First-principles data

Q: What does r2SCAN+rVV10 give for MgGa₂Sb₂Te (space group Imm2)?
A: The net magnetic moment μ is 0.00 μB/atom.

Task: estimate the GW (G₀W₀@r2SCAN) result for Sc₂Al₂C₃ (space group R3̄m) (start: r²SCAN).
Answer: calculated energy gap 0.65 eV